Computed values

[r2SCAN+rVV10//rev-vdW-DF2] SiCl3I(ads) → SiCl3(ads) + I(ads) on CoSi2(110) with mixed Co/Si termination (remark: not checked against measurements): reaction energy (each species adsorbed separately) = -1.43 eV
[r2SCAN+rVV10//rev-vdW-DF2] HCOOH* to HCO* + OH* conversion on an acac-precovered Ru(10-15) surface (1.8 acac per nm²), 1.69 nm² cell, acac: acetylacetonate (remark: not checked against measurements): reaction energy (each species adsorbed separately) = -0.97 eV
[rev-vdW-DF2 on r2SCAN+rVV10 geometries] glassy Ta3N5, reaction Ta-N + H2S → Ta-SH + H-N of one molecule with one Ta-N bond, single 2.06 Å bond picked for low TS energy, attacked Ta 6-fold coordinated by N, leaving N 3-fold coordinated by Ta with its other bonds at 100° and 144° to this one (remark: the same calculation in r2SCAN+rVV10 missed its lab check on reaction energies; a learned potential made the glass; other bonds change too; the search is unsure in glasses with a metal; the molecule falls apart with no barrier; includes a lasting rearrangement of the glass; the search may have missed a lower form): reaction energy (from the free gas and the empty glass, negative if favourable) = 0.45 eV
[r2SCAN+rVV10//rev-vdW-DF2] cyclo[C(CH2CH3)(O)CHCHCHCH](ads) + O(ads) → cyclo[C(CH2CH3)(O)CHCCHCH](ads) + OH(ads) on Ir(100) (remark: not checked against measurements): reaction energy (each species adsorbed separately) = 0.23 eV
[rev-vdW-DF2//r2SCAN+rVV10] H-covered InN(0001) surface, reaction SiH2(g) + H* → SiH3* (insertion in a surface bond) at a surface In atom, 3/4 ML H, 1.30 nm² supercell (remark: not checked against measurements; a structure isn't fully relaxed; the path's product lies well above the lowest): reaction energy (from the separated reactants to the product) = -1.97 eV
[rev-vdW-DF2] the reaction ScI2* → ScI* + I* on Sc/Si-terminated ScSi(010) (axes c < a < b) (remark: this method puts whole depositions too far uphill): reaction energy (each species adsorbed separately) = 0.62 eV
[r2SCAN on r2SCAN+rVV10 geometries] glassy MgSiO3, reaction Mg-O + HCl → Mg-Cl + H-O of one molecule with one Mg-O bond, single typical site, bond length 2.35 Å, first shell of target Mg: 6 O, of leaving O: 1 Si and 3 Mg, angles to the bond at O: 79°, 113°, 126° (remark: the same calculation in r2SCAN+rVV10 missed its lab check on reaction energies; a learned potential made the glass; other bonds change too; the search is unsure in glasses with a metal; the molecule splits at another bond first): reaction energy (from the free gas and the empty glass, negative if favourable) = 1.13 eV
[rev-vdW-DF2] reaction Si3H8* → SiH3SiHSiH3* + H* on Ni-terminated δ-Ni2Si(100) (axes b < a < c) precovered with 2.9 CH2CHCH2 per nm², slab cell with a surface area of 1.05 nm² (remark: not checked against measurements; the layer rearranges into a higher form than its reference, and a lower one may exist; an adsorbate has partly split; it may split as it lands; an adsorbed state may be short-lived): reaction energy (each species adsorbed separately) = -0.13 eV